Computed values

Mn substituting for Fe in Sc2Fe3Ir in R-3m (1 in 12) was studied in PBEsol, where its density of electronic states g(E) within roughly 0.4 eV on either side of the Fermi level equals 0.909 states/eV per atom, its spin polarisation near the Fermi level equals -11.21 %, its cell spin magnetic moment equals 18.61 μB and its maximum local spin moment equals 1.845 μB.
Within r2SCAN, the point defect Li_Au (12-fold site) in Au7Cu2 in P-62m, no. 189 (1 in 21) (remark: doubtful) is found to have a density of electronic states g(E) within roughly 0.4 eV on either side of the Fermi level of 0.285 states/eV per atom.
Within r2SCAN, RuCo2PtAl4 in C2/m, no. 12 is found to have a density of electronic states g(E) within roughly 0.4 eV on either side of the Fermi level of 0.326 states/eV per atom.
Within HSE06, La4Te2SeS in P2/m, no. 10 is found to have a density of electronic states g(E) within roughly 0.4 eV on either side of the Fermi level of 0.366 states/eV per atom, a G_Hill of 33.18 GPa, an E_VRH of 85.40 GPa, an isotropic Poisson ratio (VRH) of 0.287, a v_L (polycrystal) of 4.179 km s⁻¹ and an aggregate shear-wave velocity V_S of 2.284 km s⁻¹.
Within AM05, La substituting for Nb in D022 NbAl3 in I4/mmm (1 in 9) is found to have a density of electronic states g(E) within roughly 0.4 eV on either side of the Fermi level of 0.239 states/eV per atom.
Within SCAN+rVV10, the point defect In_Ru[0] (next to 4 In, 6 Ru and 4 Zr) in Zr2Ru3In in P4/mmm, no. 123 (24-atom cell) is found to have a density of electronic states g(E) within roughly 0.4 eV on either side of the Fermi level of 0.285 states/eV per atom.
Within r2SCAN, the point defect Ga_Ge in skutterudite SrPt4Ge12 (1 in 24) is found to have a density of electronic states g(E) within roughly 0.4 eV on either side of the Fermi level of 0.462 states/eV per atom.
Within rev-vdW-DF2, Mg3VRh4 in R-3m is found to have a density of electronic states g(E) within roughly 0.4 eV on either side of the Fermi level of 0.490 states/eV per atom.
Sc3As2Se in C2/c was studied in HSE06, where its density of electronic states g(E) within roughly 0.4 eV on either side of the Fermi level equals 0.262 states/eV per atom.
Cr3Ir in Pm-3n, no. 223 was studied in optPBE-vdW, where its density of electronic states g(E) within roughly 0.4 eV on either side of the Fermi level equals 1.452 states/eV per atom.
Within HSE06, the point defect Cr_Nb (next to 6 S) in Nb2Pt3S6Se4 in P3m1, no. 156 (1 in 6) is found to have a density of electronic states g(E) within roughly 0.4 eV on either side of the Fermi level of 0.166 states/eV per atom, a spin polarisation near the Fermi level of -27.91 % and a maximum local spin moment of 2.874 μB.
Nb8Mo6FeNi in Fmmm, no. 69 was studied in PBEsol, where its density of electronic states g(E) within roughly 0.4 eV on either side of the Fermi level equals 0.786 states/eV per atom and its mixing energy relative to Nb4Mo3Fe and Nb4Mo3Ni in the Pmmm structure equals 2.317 meV/atom.